First-principles data

* FeCoB$_{2}$ (Pmc2$_{1}$): r2SCAN (remark: the magnetic order is undecided) total magnetic moment per atom 0.0 μB per atom
* NbNi2Ir (Pmmn): r2SCAN total magnetic moment per atom 0.0 μB per atom
* K2AuBi (Cmcm): r2SCAN total magnetic moment per atom 0.0 μB per atom
* La4SbTe7 (P-4m2): r2SCAN total magnetic moment per atom 0.0 μB per atom
* Ba$_{2}$SrTeO$_{6}$ (R$\bar{3}$): r2SCAN total magnetic moment per atom 0.0 μB per atom
* Cu$_{3}$VO$_{6}$ (Cmc2$_{1}$): r2SCAN total magnetic moment per atom 0.0 μB per atom
* Cs$_{24}$Pr$_{8}$Sb$_{15}$O$_{45}$(BO$_{3}$) (P3m1): r2SCAN (remark: 4f moments left out) total magnetic moment per atom 0.0 μB per atom
* Mg2CdS3 (Cmc21): r2SCAN total magnetic moment per atom 0.0 μB per atom
* UCuSb$_{2}$ (P2$_{1}$/m): r2SCAN (remark: the magnetic order is undecided) total magnetic moment per atom 0.7 μB per atom
* Ti$_{3}$SiN (Cmcm): LDA total magnetic moment per atom 0.0 μB per atom
* tetragonal W$_{5}$Si$_{3}$: r2SCAN+rVV10 total magnetic moment per atom 0.0 μB per atom
* Sr$_{5}$W$_{3}$O$_{14}$ (Cc): HSE06 total magnetic moment per atom 0.0 μB per atom
* BaTm$_{2}$Se$_{4}$ (Pnma): r2SCAN+rVV10 (remark: 4f moments left out) total magnetic moment per atom 0.0 μB per atom
* La$_{3}$Mn$_{2}$Sb$_{3}$O$_{14}$ (R$\bar{3}$m): r2SCAN+U (remark: the magnetic order is undecided) total magnetic moment per atom 0.0 μB per atom
* Cu4AuZn (C2/m): r2SCAN total magnetic moment per atom 0.0 μB per atom
* Li2BeSiO4 (Pc): HSE06 total magnetic moment per atom 0.0 μB per atom